First-principles data

Task: estimate the DFT (r2SCAN) result for Ag2N2C2SO (Pm) (remark: doubtful: it includes the strain energy of another functional's geometry).
Answer: energy of mixing from AgNCO and AgNCS in the P21/m structure 32.8 meV/atom